Calculations on the reaction HfCl4 → HfCl3* + Cl* at a full inhibitor layer of 3-hexyne (bound by hexyne + H* → C6H11*; 2.8 per nm²), less one molecule per cell, on wurtzite-type CoO(0001) surface with a bridging OH coverage of 5.7 nm⁻² (model of the native oxide of Co) (1.40 nm² surface unit cell) with r2SCAN+rVV10 yield a Bader charge of the reacting Co atom at the transition state of 1.23 e, a Bader charge of the reacting O atom at the transition state of -1.29 e, a Bader charge of the reacting Hf atom at the transition state of 2.55 e and a Bader charge of the reacting Cl atom at the transition state of -0.68 e.